DFT results

[r2SCAN+D3(BJ)-ATM] silica (I4̄2d): direction-averaged optical dielectric constant = 2.178, directionally averaged long-wavelength refractive index = 1.476, double refraction (n_e − n_o) = 0.004 [observed: SiO2 (amorphous): electronic permittivity 2.25; SiO2 (cristobalite): refractive index 1.487 (at 589 nm); SiO2 (quartz, P3121): size of the birefringence 0.009 (approximate value)]